Q: What does vdW-DF-C09 give for the (11-20) face of ordered LaP0.5As0.5 [R-3m] (slab thickness = 4.3 Å)?
A: The electron affinity (EA) is 2.48 eV.